Computed values

rVV10 run on Te4As3PI4 (P3m1) finished: theoretical band gap = 0.83 eV
optB86b-vdW run on La2Zr2O7 (lanthanum zirconate) (C2/m) finished: theoretical band gap = 4.09 eV